First-principles data

| Crystal | Symmetry | System | Functional | Remark | Result |
|---|---|---|---|---|---|
| Mg3NiPd2Ga3 | P-62m | - | HSE06 | doubtful: it includes the strain energy of another functional's geometry | formation energy per atom -0.58 eV/atom |
| Al2AgV | P4/mmm, tetragonal | Al_{Ag}[0], 32-atom cell, from the pure elements | OFR2 | doubtful: it includes the strain energy of another functional's geometry | E_form 0.80 eV |
| Mo2Se3S | P-1, triclinic | - | rVV10 | - | N(E) within ~0.4 eV of EF 0.357 states/eV per atom |
| Zr2MoGe2 | P4/mbm | (100) surface, 10.2 Å film | HISS+SOC | - | work function Φ 3.97 eV |
| Ga2InAsSb2 | Pm, monoclinic | V_{In}[0] (next to 1 As and 3 Sb), 24-atom cell | BEEF-vdW | - | computed HOMO-LUMO energy gap ΔEHL 0.000 eV |
| (311)-oriented CmO2 surface | Fm-3m, cubic | 9.7 Å film | HSE06 | - | magnetic moment 2.00 μ_B/atom |
| (100)-oriented V3B2 surface | P4/mbm, tetragonal | 5.7 Å film | r²SCAN | - | surface formation energy 4.14 J m⁻² |
| Zn7HgS8 | Cm, monoclinic | V_{S}[0] (site 3 of 8), 32-atom cell, from the pure elements | PBEsol | - | E_form 3.70 eV |
| Na2SnF6 | P-31m | O substituting for F, 1 in 36 | r²SCAN | - | substitutional energy 3.73 eV |
| GaTi2 | Cmcm, orthorhombic | Hf_{Ti} (next to 4 Ga and 8 Ti), 1 in 24 | PBEsol | - | N(E) within ~0.4 eV of EF 1.049 states/eV per atom |
| BiBa4TeO | Cmcm, orthorhombic | - | r²SCAN+SOC | - | N(E) within ~0.4 eV of EF 0.674 states/eV per atom |
| Ni3Ru3WTi | P-4m2, tetragonal | - | r²SCAN | - | average volume per atom 12.8 Å^3/atom |
| (100)-oriented CoZrSi surface | P4/nmm, tetragonal | 5.6 Å film | LDA | - | work function Φ 4.12 eV |
| Hf5MgN6 | C2/m, monoclinic | - | vdW-DF2 | - | N(E) within ~0.4 eV of EF 0.233 states/eV per atom |
| Sn5Mo | I4/mcm, tetragonal | - | HSE06 | - | N(E) within ~0.4 eV of EF 0.197 states/eV per atom |
| Sn2Se3 (tin sesquiselenide) | R-3c, rhombohedral | (0001) face, 6.5 Å film | HSE06 | - | computed smallest direct gap 1.268 eV |